formula  theory  remark  (+/0) donor level above the valence band [eV]  (+/0) donor level below the conduction band [eV]  defect level ε(+1/0) with respect to the vacuum level [eV]
OH on S's site in free-standing monolayer MoSSe (Janus 2H)  r2SCAN+rVV10 with spin–orbit coupling  such values missed their lab check  1.12  0.48  -4.69